Computed values

[r²SCAN+rVV10] cubic Ag2O: calculated minimum vertical gap between the valence and conduction bands = 0.25 eV [observed: band gap 1.2 eV (300 K)]
[r²SCAN+rVV10] triclinic In2MoRuSe6 (space group P1), spin polarisation off: calculated minimum vertical gap between the valence and conduction bands = 0.55 eV
[r²SCAN+rVV10] monoclinic BiSe6Si2 (space group P21): calculated minimum vertical gap between the valence and conduction bands = 1.50 eV
[HSE06] tetragonal GaH4Na (space group I41/a): calculated minimum vertical gap between the valence and conduction bands = 5.18 eV